Calculated properties

compound, symmetry, functional, "spin polarisation of the current, negative for the minority spin [%]", lowest plasma frequency of any direction [eV], highest plasma frequency of any direction [eV], resistivity times mean free path [10⁻¹⁶ Ω m²], "resistivity times mean free path, along the best axis [10⁻¹⁶ Ω m²]", root-mean-square Fermi velocity [10⁵ m/s]
LaTa2O6, C2/m, r2SCAN, 0.00, 0.05, 4.06, 60.2, 20.7, 6.90